First-principles data

HSE06 predicts that a Fe1 Ge2 In3 Sc3(10-10) slab (space group #189) (film thickness 6.1 Å) (remark: doubtful) has a workfunction of 3.8 eV.
r2SCAN+rVV10 gives a Cr1 Mo4 V8(110) slab (space group #12) (film thickness 7.6 Å) a workfunction of 4.0 eV.
HISS+SOC gives a (010)-oriented film of Mo2 Ta1 W1 (~9 Å thick, indexed on the ordered crystal's axes) a workfunction of 4.8 eV.
HSE06 predicts that an Ag5 Sn1(100) slab (space group #12) (film thickness 9.5 Å) has a workfunction of 4.4 eV.
PBEsol gives the (100) surface of BaAg2In2 (space group P4/nmm) (9.5 Å film) (remark: doubtful: the cells may differ in a second way, such as a distortion that only some of them made, so their differences needn't come from the stated change) a workfunction of 3.5 eV.
HSE06 predicts that an Ag4 Ba1 Mg2 Zn1(11-20) slab (space group #166) (film thickness 11.5 Å) has a workfunction of 3.3 eV.
HSE06 gives a Mo2 V7 W2(100) slab (space group #12) (film thickness 16.2 Å) a workfunction of 3.4 eV.
r2SCAN gives a N1 Ni1 Si1 Sr1(100) slab (space group #129) (film thickness 5.6 Å) a workfunction of 3.2 eV.